First-principles data

Q: What does r2SCAN meta-GGA give for LiAg3Pd2H4 [Amm2] (remark: doubtful: the cell and its end members may not have kept one structure)?
A: The energy of mixing from Li2PdH2 and Ag2PdH2 in the I4/mmm structure is -3.099 meV/atom.